Calculated properties

formula, system, functional, remark, χ (P⁻ surface) [eV]
unsupported (011) nanosheet comprising 4 cationic layers of orthorhombic Pca21-Hf0.5Zr0.5O2, "polar axis along c, alternating Hf and Zr planes, 3 H2O adsorbed on each surface and 1 H⁺ transferred from the positive to the negative surface per 37 Å² cell", HSE06 on r2SCAN+rVV10 geometries, not checked against measurements; some molecules are loosely bound and turn easily; sensitive to the arrangement of H; the k-mesh can miss a band edge, 1.56